{"formula": "Cu3O2F2", "sg": "P21/c", "case": "(010) facet, film 12.0 angstroms in thickness", "xc": "r²SCAN+D3(BJ)-ATM", "net magnetic moment [μB per atom]": 0.43}
{"formula": "Mn3Fe4", "sg": "R3m", "case": "(11-20) facet, film 6.1 angstroms in thickness", "xc": "PBEsol", "remark": "not the ground state; doubtful", "net magnetic moment [μB per atom]": 1.14}
{"formula": "ZrNbMn2", "sg": "P4/mmm", "case": "(110) facet, film 4.3 angstroms in thickness", "xc": "LDA", "net magnetic moment [μB per atom]": 0.66}
{"formula": "Mo2Br7Cl", "sg": "Cm", "xc": "r²SCAN+rVV10", "net magnetic moment [μB per atom]": 0.20}
{"formula": "FeCo3Ni8", "sg": "P-31m", "case": "(10-10) facet, film 7.4 angstroms in thickness", "xc": "LDA", "net magnetic moment [μB per atom]": 1.08}
{"formula": "Fe5Pt2Pd2Ni", "sg": "P4mm", "case": "(110) facet, film 5.6 angstroms in thickness", "xc": "r2SCAN", "net magnetic moment [μB per atom]": 1.85}
{"formula": "NdIrSi3", "sg": "I4mm", "xc": "r2SCAN", "net magnetic moment [μB per atom]": 0.63}
{"formula": "Rb2CuCl2Br2", "sg": "Cmce", "case": "(001) facet, film 3.6 angstroms in thickness", "xc": "PBEsol", "net magnetic moment [μB per atom]": 0.14}